1. CH3C(O)C(CH)CH2* dissociation to CH2C(CH)C(CH2)O* + H* at the (10-11) surface of ruthenium: harmonic transition-state theory on optB88-vdW//rev-vdW-DF2 (remark: the same calculation in rev-vdW-DF2 missed its lab check on barriers) log10 of the forward rate constant in s⁻¹ at 200 °C 7.2, log10 of the forward rate constant in s⁻¹ at 300 °C 8.2, log10 of the forward rate constant in s⁻¹ at 400 °C 8.9, base-10 logarithm of the per-site reverse rate constant in s⁻¹ at 300 °C and unit coverages 6.3
2. BOH* dissociation to OH* + B* at the (110) surface of tungsten: harmonic transition-state theory on optB88-vdW//rev-vdW-DF2 (remark: the same calculation in rev-vdW-DF2 missed its lab check on barriers) log10 of the forward rate constant in s⁻¹ at 200 °C -1.2, log10 of the forward rate constant in s⁻¹ at 300 °C 1.0, log10 of the forward rate constant in s⁻¹ at 400 °C 2.6, base-10 logarithm of the per-site reverse rate constant in s⁻¹ at 300 °C and unit coverages 3.3